First-principles data

Tl2MgCl4 (C2/m, No. 12) was studied in GGA-PBEsol, where its energy of formation equals -1.39 eV/atom. Within r²SCAN, Hf2ZrN2O3 (Amm2) (remark: doubtful) is found to have a hole mass (harmonic mean over directions) of 1.004 m_e. Substitutional bismuth on the silicon site (site 2 of 4) in ordered Sn0.2Si0.8 (C2/c, No. 15) (sublattice concentration 1/24) was studied in SevenNet-l3i5 (machine-learned potential), where its substitution energy equals 0.87 eV. Within HSE, the (110) B3 LiCl surface (3.8 Å thick) is found to have an electron affinity of 1.50 eV.